carbon (C) (Fd-3m, no. 227), beryllium–vacancy defect pair (Be<sub>C</sub>–Va<sub>C</sub>), charge +1, spin 1/2, about Cs symmetry, nucleus: C with 3 C at 1.50 to 1.51 Å and 1 Be at 2.03 Å, with the most spin by PBEsol on HSE06 geometries (remark: may not be the lowest state of this charge) => isotropic ¹³C hyperfine coupling constant 45.3 MHz, axial component b of the carbon-13 hyperfine tensor (A∥ = a + 2b) 21.0 MHz, N↑ − N↓ in the atom's Voronoi cell 0.188 electrons
4H-silicon carbide, boron–phosphorus defect pair (B<sub>C</sub>–P<sub>C</sub>), 4H polytype, charge +1, spin 1/2, on the quasi-cubic site of C and the quasi-cubic site of C, about C1 symmetry, nucleus: C with 4 Si at 1.85 to 1.90 Å, 3.1 Å from the atom with the most spin by hybrid DFT (HSE06) => isotropic ¹³C hyperfine coupling constant 5.61 MHz, axial component b of the carbon-13 hyperfine tensor (A∥ = a + 2b) 4.05 MHz, N↑ − N↓ in the atom's Voronoi cell 0.035 electrons, site-projected net spin of s character (PAW sphere) 0.001 electrons, p-orbital spin population in the atom's PAW sphere 0.022 electrons